1. α-cristobalite SiO$_2$(101) surface with 4.9 single silanol groups per nm², band of the Si-O stretch of OH bonded to Si (mixed with the bend of OH bonded to Si; motion of the slab's own bonds; 6 modes per cell) at the reacting site before the step O-H* + SiMe3(NMe2) → O-SiMe3* + HNMe2, computational cell 1.6 nm² in area: HSE06-D3(BJ) (remark: such values missed their lab check in r2SCAN+rVV10) harmonic wavenumber (intensity-weighted mean) 925 cm-1
2. clean (111) surface of iridium, band of the Hf-Cl stretch of Cl bonded to Hf and Ir (one mode per cell) at the reacting site after the step HfCl4 → HfCl3* + Cl*, computational cell 1.0 nm² in area: r2SCAN+rVV10 (remark: such values missed their lab check in r2SCAN+rVV10; the product may have lower forms) harmonic wavenumber 318 cm-1
3. 4H-silicon carbide, C–S complex (C$_{i}$–S$_{C}$), 4H polytype, charge +1, C1 symmetry, local vibrational mode: the highest of 2 found about its light atoms, mainly a stretch of C-C: PBEsol at r2SCAN's lattice harmonic wavenumber 1382 cm-1
4. clean Ge(001)-2×1, band of the Ge-H stretch of GeH bonded to three Ge (one mode per cell) at the reacting site after the step SiH2Cl2(g) → SiHCl2* + H* (at the two atoms of one dimer (bare Ge and bare Ge)), 2.6 nm² cell: rev-vdW-DF2 (remark: the product may have lower forms) harmonic wavenumber 1949 cm-1
5. bare Mo(110), band of the umbrella of CH3 bonded to Si (one mode per cell) at the reacting site before the step F* + SiMe3* → SiMe3F (earlier: SiMe3F dissociates at its bond to F), 1.1 nm² cell: PBEsol (remark: such values missed their lab check in r2SCAN+rVV10) harmonic wavenumber 1179 cm-1
6. β-Si$_3$N$_4$(0001) covered with NH$_2$ (6.0 nm⁻²) and NH (6.0 nm⁻²), loss peak (mostly the antisymmetric N-H stretch of weakly hydrogen-bonded NH2 bonded to Si) in the infrared difference spectrum (after less before, reacting groups only, field normal to the surface, 20 cm-1 line width) of the step Ru(chd)(CO)3 → Ru(chd)(CO)2* + CO (chd = 1,3-cyclohexadiene), computational cell 1.5 nm² in area: r2SCAN+rVV10 (remark: such values missed their lab check in r2SCAN+rVV10; the product may have lower forms) harmonic wavenumber 3600 cm-1
7. clean (111) surface of gold, band of the antisymmetric N-C stretch of CH3 bonded to N (mixed with the rock of CH3 bonded to N; one mode per cell) at the reacting site after the step SiMe3(NMe2) → SiMe3* + NMe2*, computational cell 1.2 nm² in area: rev-vdW-DF2 (remark: such values missed their lab check in r2SCAN+rVV10; the real surface's full reconstruction is left out; the product may have lower forms) harmonic wavenumber 1123 cm-1
8. amorphous HfO$_2$ surface model (OH coverage = 6.7 nm⁻²), band of the bend of OH bonded to two Hf (the 3rd highest in wavenumber of 6 such; 3 modes per cell), computational cell 1.2 nm² in area: rev-vdW-DF2 (remark: such values missed their lab check in r2SCAN+rVV10; one small patch, and a learned potential made the glass) harmonic wavenumber (intensity-weighted mean) 777 cm-1